Task: estimate the r2SCAN result for hexagonal La₂RhSi₃ [P6/mmm, hexagonal].
Answer: modulus of rigidity 61 GPa and modulus of elasticity 151 GPa

Task: estimate the r2SCAN result for TaWRe2 [Fm-3m].
Answer: modulus of rigidity 161 GPa and modulus of elasticity 415 GPa

Q: What does r2SCAN give for orthorhombic Sc₅WRu₆ [Cmmm, orthorhombic]?
A: The modulus of rigidity is 85 GPa and the modulus of elasticity is 220 GPa.

Q: What does r2SCAN give for Ti2NbSi [P42/n]?
A: The modulus of rigidity is 86 GPa and the modulus of elasticity is 218 GPa.

Q: What does r2SCAN+rVV10 give for monoclinic BaHgPb [C2/m, monoclinic]?
A: The modulus of rigidity is 22 GPa and the modulus of elasticity is 55 GPa.

Q: What does r2SCAN give for orthorhombic ScTaO₄ (scandium tantalate) [Pbcn, orthorhombic]?
A: The modulus of rigidity is 112 GPa and the modulus of elasticity is 287 GPa.

Task: estimate the r2SCAN+rVV10 result for orthorhombic MgSn₂Sb₂ [Cmc2₁, orthorhombic].
Answer: modulus of rigidity 15 GPa and modulus of elasticity 39 GPa

Task: estimate the r2SCAN+rVV10 result for Ba2NdAlO5 [P21].
Answer: modulus of rigidity 43 GPa and modulus of elasticity 107 GPa

Task: estimate the r2SCAN result for monoclinic Pd₄Au₃Al [C2/m, monoclinic].
Answer: modulus of rigidity 31 GPa and modulus of elasticity 86 GPa

Task: estimate the r2SCAN result for trigonal YMg₂Si₂ [P-3m1, trigonal].
Answer: modulus of rigidity 34 GPa and modulus of elasticity 86 GPa

Task: estimate the r2SCAN result for tetragonal La₄Bi₃Te [I4/mmm, tetragonal].
Answer: modulus of rigidity 30 GPa and modulus of elasticity 76 GPa

Q: What does r2SCAN+rVV10 give for monoclinic Dy₅Se₇ [C2/m, monoclinic]?
A: The modulus of rigidity is 37 GPa and the modulus of elasticity is 95 GPa.

Task: estimate the PBEsol result for Pm4HgSe3 [I4/mmm].
Answer: modulus of rigidity 39 GPa and modulus of elasticity 99 GPa

Q: What does r2SCAN+rVV10 give for BaPb2Cl6 [P-31m]?
A: The modulus of rigidity is 6 GPa and the modulus of elasticity is 17 GPa.

Task: estimate the r2SCAN result for cubic Pr₂Hf₂O₇ [Fd-3m, cubic].
Answer: modulus of rigidity 99 GPa and modulus of elasticity 250 GPa

Task: estimate the r2SCAN result for rhombohedral Ta₄Nb₃Co₆ [R-3m, rhombohedral].
Answer: modulus of rigidity 93 GPa and modulus of elasticity 240 GPa

Task: estimate the r2SCAN result for orthorhombic Nb₂RuIr₃ [Cmmm, orthorhombic].
Answer: modulus of rigidity 150 GPa and modulus of elasticity 386 GPa

Task: estimate the r2SCAN result for Zr2CTe [P63/mmc].
Answer: modulus of rigidity 96 GPa and modulus of elasticity 236 GPa

Q: What does r2SCAN give for hexagonal Rh₂Ge₃ [P6₃/mmc, hexagonal]?
A: The modulus of rigidity is 50 GPa and the modulus of elasticity is 134 GPa.

Q: What does r2SCAN give for FeBe3 [Pm-3m]?
A: The modulus of rigidity is 114 GPa and the modulus of elasticity is 275 GPa.

Task: estimate the r2SCAN+rVV10 result for rhombohedral Cr₂Rh₂N [R-3m, rhombohedral].
Answer: modulus of rigidity 139 GPa and modulus of elasticity 345 GPa

Q: What does r2SCAN give for hexagonal Y₃Ni₁₃B₂ [P6/mmm, hexagonal]?
A: The modulus of rigidity is 83 GPa and the modulus of elasticity is 214 GPa.

Q: What does r2SCAN+rVV10 give for orthorhombic LaRhZn [Pnma, orthorhombic]?
A: The modulus of rigidity is 26 GPa and the modulus of elasticity is 71 GPa.

Q: What does r2SCAN+rVV10 give for orthorhombic Zn₂BeO₃ [Cmc2₁, orthorhombic]?
A: The modulus of rigidity is 68 GPa and the modulus of elasticity is 181 GPa.